Simulation summary

When Dy2RhGa3 (No. 8) is calculated with r²SCAN (remark: 4f levels left out), the calculated band gap is 0.00 eV. We ran r2SCAN+rVV10 on Rh2Si (No. 62) and found that its calculated band gap is 0.00 eV.